formula  system  functional  remark  0/-2 CTL referenced to the VBM of amorphous HfO2 [eV]
interstitial O near the interface of amorphous HfO2 on amorphous SiO2  3.4 Å into the amorphous HfO2 from interface 2, bonded to 2 O at charge +2, bonded to 4 Hf at charge -2  HISS  one site in one model; includes a wider rearrangement of the stack; the defect moves or rebonds away from this site; the same calculation in HSE06 missed its lab check  2.69